At the PET-OMat-S (machine-learned potential) level, a freestanding sheet of TiZrHfSe6 (Cm, #8) (1 layer) (remark: doubtful: it includes the strain energy of another functional's geometry) shows a formation enthalpy of -1.26 eV per atom.